First-principles data

H at a Σ = 13 (31$\bar{4}$0)[0001] symmetric tilt GB in hexagonal close-packed Ru, most stable site, one solute atom per 0.83 nm²; DFT-r2SCAN; distance between the hydrogen solute and its closest ruthenium neighbor 1.89 angstrom; net Bader charge of the H solute -0.23 e; volume of the Voronoi polyhedron around the H solute 8.4 Å3
interstitial H at the metastable form of the coincidence interface of RuAl(110) with O-terminated α-quartz SiO2(0001), most stable site, one solute atom per 1.26 nm², matched at 10:6 surface cells, rotated by 0°, SiO2 strained by 1.1% and -1%; DFT-r2SCAN (remark: an idealized interface, with no sites tried inside the SiO2; the partner has distorted; the clean interface may be only metastable; may not be fully relaxed; the host has moments that may be an artifact; the interface was relaxed in a higher electronic state); distance between the hydrogen solute and its closest ruthenium neighbor 1.66 angstrom; distance between the hydrogen solute and its closest aluminum neighbor 1.89 angstrom; net Bader charge of the H solute -0.41 e; volume of the Voronoi polyhedron around the H solute 16.6 Å3
H at the coincidence-site-lattice interface Ru(0001)/β-Si$_{3}$N$_{4}$(0001), most stable site, one solute atom per 1.58 nm², matched at 25:3 surface cells, rotated by 30°, Si3N4 strained by 2.6% and 2.6%; DFT-r2SCAN (remark: an idealized interface, with no sites tried inside the Si3N4); distance between the hydrogen solute and its closest ruthenium neighbor 1.83 angstrom; distance between the hydrogen solute and its closest nitrogen neighbor 2.47 angstrom; net Bader charge of the H solute -0.24 e; volume of the Voronoi polyhedron around the H solute 11.2 Å3